Task: estimate the DFT-r2SCAN result for Al2BN3 (P3m1) (at 2 GPa).
Answer: unit-cell parameter a 2.941 Å, c 14.26 Å, ρ 3.321 g/cc, mean distance to the closest neighbouring atom 1.714 Å, shortest N–neighbor distance in the first coordination shell 1.513 Å and longest N bond length in the first coordination shell 1.886 Å

Task: estimate the GLLB-SC result for K2BaGeO4 (I-4) (at 12 GPa).
Answer: theoretical smallest valence-to-conduction band gap at the same k-point 7.001 eV

Q: What does rVV10 give for SnSe (Cmcm) (-0.5% uniaxial strain along [100]) (remark: without LO-TO splitting)?
A: The ω_max(Γ) is 154 cm^-1.

Task: estimate the DFT-r2SCAN result for Sn2Si3Ge4C (P3m1) (at 2 GPa) (remark: doubtful: the k-mesh, or the interpolation on it, may be too coarse).
Answer: density of states at the Fermi energy 0.207 states/eV per atom

Q: What does DFT-PBEsol give for RuFe2Pt (P4/mmm) (-0.8% uniaxial strain along [110])?
A: The mean transverse strain ε_trans is 0.196 %.

Q: What does DFT-PBE give for MoSn2 (P6_222) (remark: without LO-TO splitting)?
A: The ω_max(Γ) is 201 cm^-1.

Task: estimate the DFT-PBE result for Y3Ni8B6 (Fmmm).
Answer: ΔE_f -0.46 eV atom⁻¹

Task: estimate the DFT-PBEsol result for Pb3Hf2SnO9 (P4mm).
Answer: electron effective mass m* 0.33 m0